DFT results

Compound & Symmetry & Theory & Result \\
\hline
S3SnTl4 & No. 33 & r2SCAN+rVV10 & shear modulus 11 GPa; E 28 GPa \\
Y3Fe2Si3 & Cmcm & r2SCAN meta-GGA & bulk elastic modulus 93 GPa \\